Simulation summary

Compound & Symmetry & Case & Method & Electron affinity [eV] \\
\hline
orthorhombic GaCrAg2F8(010) slab & Cmmm, no. 65 & 3.8 Å thin film & r2SCAN+rVV10 & 4.38 \\